DFT results

With r2SCAN+rVV10, we obtain for Ag₃PTe₄ [Pmn2₁, No. 31] a formation energy of 0.0 eV per atom.